{"compound": "Cu2O", "space_group": "Pn-3m", "system": "In migration by the interstitial mechanism, path: the lowest for long-range travel, charge +1", "method": "DFT-PBEsol", "remark": "a rival form or path lies close; not checked against measurements", "ΔVm (> 0 if the migration barrier rises under compression) [Å³]": -9.1, "lowest slope of migration energy vs. tensile biaxial strain in the (001) plane among hop orientations [meV/%]": -51, "strain derivative of the migration barrier for biaxial strain in the (001) plane (tensile positive), maximum over orientations [meV/%]": 61, "minimum strain derivative of the migration barrier over orientations, uniaxial stress along [110] (tensile strain positive) [meV/%]": -68, "upper limit over orientations of the slope of hopping barrier versus tensile strain, uniaxial loading along [110] [meV/%]": 53}
{"compound": "adlayer of Cp on Al-terminated θ-CuAl2(001)", "system": "1.83 nm² cell", "method": "optB88-vdW//rev-vdW-DF2", "remark": "not checked against measurements; the surface itself rearranges", "mean energy of formation per adsorbate from CH₄(g) and H₂(g) at 4.4 per nm² [eV]": 5.37, "mean energy of formation per adsorbate from CH₄(g) and H₂(g) at 4.9 per nm² [eV]": 5.57, "mean energy of formation per adsorbate from CH₄(g) and H₂(g) at 5.5 per nm² [eV]": 5.84}
{"compound": "zinc-blende SiGe", "space_group": "F-43m", "system": "B on Ge's site next to a vacancy of Si, an ordered alloy, net spin 2 μB at charge -1 and 1 μB at charge -2", "method": "DFT-r2SCAN", "remark": "the spin is unsure; the pair isn't bound at some charges", "configuration-coordinate difference ΔQ between the q = -1 and q = -2 equilibrium geometries [amu^½ Å]": 2.40, "largest atomic displacement between the -1 and -2 charge states [Å]": 0.13}
{"compound": "elementary step N₂* → 2N* on the Ir(111) surface", "method": "optB88-vdW//rev-vdW-DF2", "remark": "not checked against measurements", "reaction energy at infinite separation of the adsorbed species [eV]": 0.08}
{"compound": "Nb₃Au₂", "space_group": "I4/mmm", "system": "r2SCAN structure", "method": "DFT-HSE06", "mean Fermi velocity vF [×10⁵ m/s]": 5.01}
{"compound": "(0001) face of α-quartz (SiO₂), originally adsorbate-free and capped by Si-O-Si bridges, with 1.4 × 10¹⁴ O atoms/cm² each replaced by 2 Cl", "system": "reaction O(surface) + 2 HCl(g) → 2 Cl(surface) + H2O(g), 1.44 nm² cell", "method": "(RPA+rSE)@PBEsol//r2SCAN+rVV10", "remark": "not checked against measurements; a rebuilt layer, which a real surface needn't reach", "average reaction energy from zero to this coverage [eV]": 0.41}
{"compound": "amorphous InGaZnO4", "system": "O atom (bonded to 1 Ga and 2 Zn; 3.63 Å from the defect) at interstitial H (charge +1; as a hydroxyl; nearest metals Zn at 2.4 Å, Zn at 2.5 Å, Zn at 2.6 Å, In at 2.7 Å and Zn at 2.9 Å)", "method": "HSE06 on r2SCAN geometries", "remark": "such values missed their lab check; a learned potential made the glass; includes a lasting rearrangement of the glass", "¹⁷O quadrupolar coupling constant C_Q [MHz]": 4.07}
{"compound": "Mg + Ge system (two neutral atoms in free space)", "system": "lowest electronic state found, head-on collision, by centre-of-mass energy", "method": "scalar-relativistic ωB97M-V", "remark": "not checked against measurements", "minimum interatomic separation R_min in a collision at 1 eV [Å]": 1.984, "minimum interatomic separation R_min in a collision at 3 eV [Å]": 1.807, "minimum interatomic separation R_min in a collision at 10 eV [Å]": 1.517, "minimum interatomic separation R_min in a collision at 30 eV [Å]": 1.195, "minimum interatomic separation R_min in a collision at 100 eV [Å]": 0.898, "minimum interatomic separation R_min in a collision at 300 eV [Å]": 0.680}
{"compound": "Mo/N-terminated β-Mo₂N(001) with adsorbed CNH₂", "method": "rev-vdW-DF2", "net QTAIM charge on the adsorbate [e]": -0.87, "adsorption-induced work function change at a coverage of one adsorbate per 1.08 nm² [eV]": -0.44, "highest unscaled harmonic adsorbate frequency ω_max [cm⁻¹]": 3410}
{"compound": "hexagonal wurtzite ZnO", "system": "(0001) film at -3% biaxial strain", "method": "DFT-r2SCAN", "remark": "not checked against measurements", "vL along c at constant D [km s⁻¹]": 7.09}
{"compound": "fifth intermediate in the aqueous cleavage of the Si-N bond of Si(NH2)2F-NH2 (a cluster model of silicon nitride) by HF with H3O⁺", "system": "3 further explicit waters, etchant at 1 mol/L, its parts already together, associative path; at this point: adduct", "method": "ωB97M-V/SMD//B3LYP-D4", "WBI(Si–N_leaving)": 0.48, "intrinsic atomic orbital (IAO) charge on the Si center [e]": 1.88, "partial charge on the leaving nitrogen from intrinsic atomic orbital analysis [e]": -0.76, "Wiberg bond order of the new Si–O bond": 0.60}
{"compound": "clean W(110)", "system": "reaction [C5H7O2]* + Mo(NtBu)2(NMe2)2 → NMe2* + [C5H7O2]Mo(NtBu)2(NMe2)* (Mo(NtBu)2(NMe2)2 = bis(tert-butylimido)bis(dimethylamido)molybdenum) at a full inhibitor layer of acetylacetone (enol) (bound by Hacac → C5H7O2* + ½ H2; 2.7 per nm²), less one molecule per cell,, 1.48 nm² cell", "method": "rev-vdW-DF2//r2SCAN+rVV10", "remark": "not checked against measurements; from a constrained structure, not a true saddle", "transition-state energy referenced to the reactants at infinite separation [eV]": 1.73, "Ea from the adsorbed state [eV]": 1.92}